Computed values

Th2BeSi (Amm2) | r2SCAN (remark: the magnetic order is undecided) | highest magnetic moment on any atom: 0.06 Bohr magnetons | saturation magnetic polarisation Js: 0.04 T | magnitude of the spin polarization at the Fermi level: 7 % | energy of the lowest non-ferromagnetic order relative to the ferromagnetic state: 2 meV per magnetic atom
CuRuO5 (I4/mmm) | r2SCAN+rVV10 | highest magnetic moment on any atom: 0.60 Bohr magnetons | saturation magnetic polarisation Js: 0.00 T | energy of the lowest non-ferromagnetic order relative to the ferromagnetic state: -17 meV per magnetic atom
VSbO4Se (P2, No. 3) | r2SCAN+U+rVV10 (remark: the magnetic order is undecided) | highest magnetic moment on any atom: 1.52 Bohr magnetons | saturation magnetic polarisation Js: 0.14 T | energy of the lowest non-ferromagnetic order relative to the ferromagnetic state: -7 meV per magnetic atom
Mo2CoAs3 (R-3m) | r2SCAN+rVV10 (remark: the magnetic order is undecided) | highest magnetic moment on any atom: 0.35 Bohr magnetons | saturation magnetic polarisation Js: 0.00 T | magnitude of the spin polarization at the Fermi level: 0.00 % | energy of the lowest non-ferromagnetic order relative to the ferromagnetic state: -2 meV per magnetic atom